First-principles data

formula & case & functional & remark & result \\
\hline
TiSi2O6 (amorphous) & one H2O molecule, at one cell's bottleneck, in a ring of 5 Ti, 7 Si and 12 O atoms, centred 1.82 Å from the nearest atom of the undisturbed glass, closest contact H to O 2.02 Å & rev-vdW-DF2 on r²SCAN+rVV10 geometries & not checked against measurements; a learned potential made the glass; one of the path's saddles is unconfirmed, so the barrier may be too low; a lower path may be missing & E_a for permeation (highest transition state on the easiest route through the glass vs. the free gas) -0.04 eV; bottleneck energy of the easiest diffusion path through the glass, relative to the most stable site 0.91 eV \\
MgSiO3 (amorphous) & one He atom, at one cell's bottleneck, in a ring of 1 Mg, 4 Si and 5 O atoms, centred 1.71 Å from the nearest atom of the undisturbed glass, closest contact He to O 2.12 Å & rev-vdW-DF2 on r²SCAN+rVV10 geometries & not checked against measurements; a learned potential made the glass & E_a for permeation (highest transition state on the easiest route through the glass vs. the free gas) 1.06 eV; bottleneck energy of the easiest diffusion path through the glass, relative to the most stable site 1.00 eV \\
GeSe2 (amorphous) & one triplet O2 molecule & r²SCAN+rVV10 & not checked against measurements; a learned potential made the glass; the search can miss sites where the gas takes an electron or reacts; in some cells the top is approximate, as no saddle converged & median permeation activation energy E_P (5 cells, maximum along the most favorable pathway through the glass, measured from the free gas) 0.40 eV; permeation barrier height ΔE‡ + ΔZPE (highest point of the easiest path through the glass minus the free gas, median of 5 cells) 0.42 eV; median of E_TS − E_min for diffusion over 5 cells (TS: highest point of the easiest path through the glass, min: lowest-energy site) 0.66 eV; diffusion barrier including zero-point energy, from the lowest-energy site to the top of the easiest path through the glass (median over 5 cells) 0.67 eV \\
As2Se3 (amorphous) & one NH3 molecule, bottleneck geometry for a single cell: centre to nearest atom of the empty glass 1.48 Å, shortest guest–glass separation H···Se 2.31 Å & r²SCAN+rVV10 & not checked against measurements; a learned potential made the glass; one of the path's saddles is unconfirmed, so the barrier may be too low; a lower path may be missing & E_a for permeation (highest transition state on the easiest route through the glass vs. the free gas) 0.57 eV; bottleneck energy of the easiest diffusion path through the glass, relative to the most stable site 1.13 eV; zero-point energy correction to the permeation barrier 0.06 eV \\
CaMgSi2O6 (amorphous) & one Ar atom, at one cell's bottleneck, in a ring of 2 Ca, 3 Si and 5 O atoms, centred 1.09 Å from the nearest atom of the undisturbed glass, closest contact Ar to O 2.67 Å & r²SCAN on r²SCAN+rVV10 geometries & not checked against measurements; a learned potential made the glass; bonds of the glass change; a lower path may be missing & E_a for permeation (highest transition state on the easiest route through the glass vs. the free gas) 3.78 eV; bottleneck energy of the easiest diffusion path through the glass, relative to the most stable site 2.76 eV \\
B-doped silica glass with B/Si = 4/15 (simulated as Si30B8O72) & one N2 molecule, at one cell's bottleneck, in a ring of 9 Si, 1 B and 10 O atoms, centred 1.98 Å from the nearest atom of the undisturbed glass, closest contact N to B 2.50 Å & PBE0-D3(BJ) on r²SCAN+rVV10 geometries & not checked against measurements; the glass is a bond-switching model & E_a for permeation (highest transition state on the easiest route through the glass vs. the free gas) 0.76 eV; bottleneck energy of the easiest diffusion path through the glass, relative to the most stable site 1.08 eV \\